Calculations on copper (Fm$\bar{3}$m) (in shear on (111) along [-1-12], other stresses relaxed) with DFT-r2SCAN yield an interatomic distance of the Cu-Cu neighbours stretched most by the load at 0% strain in shear of 2.527 angstrom, an interatomic distance of the Cu-Cu neighbours stretched most by the load at 1.4% strain in shear of 2.534 angstrom, an interatomic distance of the Cu-Cu neighbours stretched most by the load at 3.5% strain in shear of 2.547 angstrom, an interatomic distance of the Cu-Cu neighbours stretched most by the load at 7% strain in shear of 2.572 angstrom and an interatomic distance of the Cu-Cu neighbours stretched most by the load at 10.5% strain in shear of 2.603 angstrom.